zirconium(IV) silicate (space group F-43m) by PBEsol → lattice constant a 8.252 angstrom